Ni4Nb2O9 in P-3c1, (10-13) slab by r2SCAN+U → γ_surf 1.3 J/m²
W5N6 in P6_3/mcm, (11-22) slab by DFT (r2SCAN) → γ_surf 2.8 J/m²
Ag5Au5Zn2 in C2/m, (010) slab by DFT (r2SCAN) → γ_surf 1.0 J/m²
Ho3Ga4 in Immm, (001) slab by r2SCAN+rVV10 → γ_surf 1.1 J/m²
Sc2SbS in Pnma, (110) slab by r2SCAN+rVV10 → γ_surf 1.1 J/m²
Cu2TeSe2 in C2/m, (111) slab by DFT (PBEsol) (remark: perhaps lowered by a distortion) → γ_surf 0.1 J/m²
beta-digallium triselenide, (021) slab by DFT (r2SCAN) → γ_surf 0.5 J/m²
Li2HgBi in Fm-3m, (331) slab by r2SCAN+rVV10 → γ_surf 0.6 J/m²
Mg2CdZn2S5 in I-4m2, (100) slab by DFT (r2SCAN) → γ_surf 0.6 J/m²
LaNb7O12 in P2_1/c, (011) slab by r2SCAN+rVV10 → γ_surf 1.5 J/m²
Ba2YGaTe5 in Cmc2_1, (010) slab, a different cut by r2SCAN+rVV10 → γ_surf 0.5 J/m²
Rb2PaF7 in C2/c, (11-1) slab by DFT (r2SCAN) → γ_surf 0.2 J/m²
langasite-type STGS, (11-21) slab by DFT (r2SCAN) → γ_surf 1.2 J/m²
ZnSnBi2 in I-42d, (103) slab by r2SCAN+rVV10 → γ_surf 0.6 J/m²
arsenopyrite-type RuAsS, (11-1) slab by DFT (r2SCAN) (remark: may be polar) → γ_surf 1.4 J/m²
CePtSi2 in Cmcm, (110) slab by DFT (r2SCAN) → γ_surf 1.4 J/m²
In6Sn in R-3, (41-50) slab by DFT (r2SCAN) (remark: perhaps lowered by a distortion) → γ_surf 0.4 J/m²
AgCuHgGeTe4 in I-4, (123) surface by DFT (r2SCAN) → γ_surf 0.3 J/m²
Ba3SrCa2W2O12 in P1, (121) slab by r2SCAN+rVV10 → γ_surf 1.4 J/m²
Ti5Nb3 in P4/mmm, (110) surface by DFT (PBEsol) → γ_surf 2.2 J/m²
Tb4TeS3 in P6_3/mmc, (10-12) slab by r2SCAN+rVV10 → γ_surf 1.1 J/m²
Ni7InAs2 in I4/mmm, (103) slab, NM calculation by r2SCAN+rVV10 → γ_surf 1.6 J/m²
Ba3LaO4 in C2/m, (31-1) surface by r2SCAN+rVV10 → γ_surf 0.6 J/m²
Fe7Ni3 in C2/m, (201) slab by DFT (r2SCAN) → γ_surf 2.4 J/m²
Sc2InC in P6_3/mmc, (0001) slab by DFT (r2SCAN) → γ_surf 1.4 J/m²
Mg3ZnO4 in Pmn21, (010) surface by DFT (r2SCAN) → γ_surf 1.3 J/m²
LiCuGe in P-6m2, (11-22) surface by DFT (r2SCAN) → γ_surf 0.8 J/m²
Ba5AlI4 in I4/m, (001) slab by DFT (r2SCAN) → γ_surf 0.3 J/m²
CsGdBeTe3 in Cmcm, (011) slab by DFT (r2SCAN) → γ_surf 0.3 J/m²
TiCo4Al3 in R-3m, (01-15) slab by DFT (r2SCAN) → γ_surf 2.6 J/m²
Ba3Mo2O7 in I4/mmm, (001) surface by DFT (r2SCAN) → γ_surf 0.5 J/m²
InGaAsP in R3m, (01-18) slab by DFT (r2SCAN) → γ_surf 0.7 J/m²